Q: What does HSE06 give for the (100) surface of FeB [#63] (8.5 Å thin film)?
A: The calculated bandgap is 0.00 eV.
Experimentally, bulk FeB (Pnma) has a band gap of 0 eV (a metal, no gap).

Task: estimate the PBEsol result for the (010) surface of Pt3Cu2In [#65] (12.1 Å thin film).
Answer: workfunction 4.89 eV